* BaCuGeSr, (11-20) film, approximately 9 Å thick, indexed in the ordered unit cell, with Li on the outermost Ba sites: DFT (PBEsol) work function 3.10 eV
* TaPtAl [F-43m]: rMS-RPBEl hole effective mass mh* harmonically averaged over directions 0.210 m_e
* Rh2Pt [P-3m1]: optB86b-vdW formation enthalpy -0.01 eV per atom
* trigonal SbSe2 [No. 164], sheet, layer count 1: vdW-DF2 density of states N(E) averaged over approximately EF ± 0.2 eV 0.840 states/eV per atom